DFT results

We ran r2SCAN on Hf2AsP in P63/mmc and found that its mean net atomic charge of Hf from Bader analysis is 1.73 e, its mean net atomic charge of As from Bader analysis is -1.52 e and its mean net atomic charge of P from Bader analysis is -1.94 e.

When LiCmO2 in P21/c is calculated with r2SCAN, the mean net atomic charge of Li from Bader analysis is 0.88 e, the mean net atomic charge of curium from Bader analysis is 2.02 e and the mean net atomic charge of O from Bader analysis is -1.45 e.

We ran r2SCAN on monoclinic intermetallic Ag8Zn2Sn in No. 10 and found that its mean net atomic charge of Ag from Bader analysis is -0.10 e, its mean net atomic charge of Zn from Bader analysis is 0.27 e and its mean net atomic charge of Sn from Bader analysis is 0.26 e.

When Hf3Pd3Sb4 in I-43d is calculated with r2SCAN, the mean net atomic charge of Hf from Bader analysis is 1.72 e, the mean net atomic charge of Pd from Bader analysis is -1.18 e and the mean net atomic charge of Sb from Bader analysis is -0.41 e.

We ran r²SCAN+U on CoSc2SnO6 in R3 and found that its mean net atomic charge of Co from Bader analysis is 1.41 e, its mean net atomic charge of Sc from Bader analysis is 2.11 e, its mean net atomic charge of Sn from Bader analysis is 2.51 e and its mean net atomic charge of O from Bader analysis is -1.36 e.

We ran r2SCAN on tetragonal intermetallic Sr2Pd3CuSn4 in No. 115 and found that its mean net atomic charge of Sr from Bader analysis is 1.42 e, its mean net atomic charge of Pd from Bader analysis is -0.93 e, its mean net atomic charge of Cu from Bader analysis is -0.32 e and its mean net atomic charge of Sn from Bader analysis is 0.07 e.

We ran r2SCAN on cubic intermetallic TiCo2Zn in No. 225 and found that its mean net atomic charge of Ti from Bader analysis is 1.35 e, its mean net atomic charge of Co from Bader analysis is -0.64 e and its mean net atomic charge of Zn from Bader analysis is -0.07 e.

When cubic intermetallic Hf2FeRh in No. 225 is calculated with r2SCAN, the mean net atomic charge of Hf from Bader analysis is 1.46 e, the mean net atomic charge of Fe from Bader analysis is -0.99 e and the mean net atomic charge of Rh from Bader analysis is -1.92 e.